Simulation summary

Q: What does r2SCAN give for Sc₃AsS₂ in Immm, no. 71?
A: The bulk modulus is 100 GPa.

Q: What does r2SCAN give for FeAs4 in C2221?
A: The bulk modulus is 111 GPa.

Task: estimate the r²SCAN+rVV10 result for NbCa₂N₂ in P3̄m1, no. 164.
Answer: bulk modulus 92 GPa

Task: estimate the r2SCAN result for SrGe(BO3)2 in R-3.
Answer: bulk modulus 132 GPa

Q: What does r²SCAN+rVV10 give for CuAsTe in Pnma?
A: The bulk modulus is 63 GPa.

Q: What does r²SCAN+rVV10 give for ordered Mg₀.₇₅Zn₀.₂₅S in Pmn2₁, no. 31?
A: The bulk modulus is 65 GPa.

Task: estimate the r²SCAN+U result for Bi2NiO6 in P-31m.
Answer: bulk modulus 127 GPa

Task: estimate the r2SCAN result for AgIn3P2Te2 in P-4m2.
Answer: bulk modulus 53 GPa

Q: What does r2SCAN give for V₅Si₃ in I4/mcm, no. 140?
A: The bulk modulus is 208 GPa.

Q: What does PBEsol give for Ni₃Zr₃Sb₄ in I4̄3d, no. 220?
A: The bulk modulus is 135 GPa.

Q: What does r2SCAN give for NaBa3PdO6 in R-3c?
A: The bulk modulus is 91 GPa.

Task: estimate the r2SCAN result for orthorhombic PdSe₂.
Answer: bulk modulus 34 GPa

Q: What does r2SCAN give for Cu₄YP₂ in P4₂/mnm, no. 136?
A: The bulk modulus is 132 GPa.

Q: What does r2SCAN give for Zn₂HgS₃ in Cc, no. 9?
A: The bulk modulus is 71 GPa.

Task: estimate the r2SCAN result for RhHfP in Pnma, no. 62.
Answer: bulk modulus 219 GPa

Task: estimate the r2SCAN result for Pt2InTe3 in P-3m1.
Answer: bulk modulus 43 GPa

Q: What does r2SCAN give for Zr3Cd2O in P4132?
A: The bulk modulus is 128 GPa.

Q: What does r2SCAN give for Ta₂BaKO₆ in P4/mmm, no. 123?
A: The bulk modulus is 202 GPa.

Task: estimate the r2SCAN result for AlCrFe₂ in Fm3̄m, no. 225.
Answer: bulk modulus 132 GPa

Task: estimate the r2SCAN result for ordered Ta₂.₅Nb₂.₅Mo in C2/m, no. 12.
Answer: bulk modulus 200 GPa

Q: What does r2SCAN give for CrAgRb₂Cl₆ in Fm3̄m, no. 225?
A: The bulk modulus is 34 GPa.

Task: estimate the r2SCAN result for In₃Ca₄Li in R3̄m, no. 166.
Answer: bulk modulus 33 GPa

Task: estimate the r²SCAN+rVV10 result for MoRa₅N₅ in C2/m, no. 12.
Answer: bulk modulus 32 GPa

Q: What does r2SCAN give for In₂Sc₄O₉ in P3̄c1, no. 165?
A: The bulk modulus is 185 GPa.